Simulation summary

[r2SCAN+rVV10 with HSE06 band edges] AlAs3In2 in I-4m2, interstitial As: number of unpaired electrons in the +2 charge state = 1, number of unpaired electrons in the +1 charge state = 0.00, number of unpaired electrons in the 0 charge state = 1
[r2SCAN with HSE06 band edges] O4PdS in C2/c, N replacing O, site (0.17, 0.06, 0.79), multiplicity 8, Wyckoff letter f: number of unpaired electrons in the +1 charge state = 0.00, number of unpaired electrons in the 0 charge state = 1, number of unpaired electrons in the -1 charge state = 0.00
[r2SCAN with HSE06 band edges] BFN2Sr2 in Pnma, B-on-N antisite, crystallographic site 4c, frac. coords. [0.32, 0.25, 0.73]: number of unpaired electrons in the +2 charge state = 0.00, number of unpaired electrons in the +1 charge state = 1, number of unpaired electrons in the 0 charge state = 2, number of unpaired electrons in the -1 charge state = 1, number of unpaired electrons in the -2 charge state = 0.00
[r2SCAN with HSE06 band edges] chalcopyrite CuBSe2 in I-42d, interstitial Se: number of unpaired electrons in the +1 charge state = 1, number of unpaired electrons in the 0 charge state = 0.00, number of unpaired electrons in the -2 charge state = 0.00
[r2SCAN+rVV10 with HSE06 band edges] Br3IrTe6 in R-3c, S replacing Br (remark: further charges may be stable): number of unpaired electrons in the 0 charge state = 1, number of unpaired electrons in the -1 charge state = 0.00
[r2SCAN+rVV10 with HSE06 band edges] AgMg2InSe4 in Cm, Li on Mg's site, site 2a at 0.23 0 0.58: number of unpaired electrons in the 0 charge state = 1, number of unpaired electrons in the -1 charge state = 0.00
[r2SCAN with HSE06 band edges] Zn4BeS5 in I-4m2, interstitial S: number of unpaired electrons in the +2 charge state = 0.00, number of unpaired electrons in the +1 charge state = 1, number of unpaired electrons in the 0 charge state = 0.00, number of unpaired electrons in the -1 charge state = 1, number of unpaired electrons in the -2 charge state = 0.00
[r2SCAN+rVV10 with HSE06 band edges] antifluorite Na2Se, interstitial Se (remark: further charges may be stable): number of unpaired electrons in the +2 charge state = 0.00, number of unpaired electrons in the 0 charge state = 0.00, number of unpaired electrons in the -1 charge state = 1, number of unpaired electrons in the -2 charge state = 0.00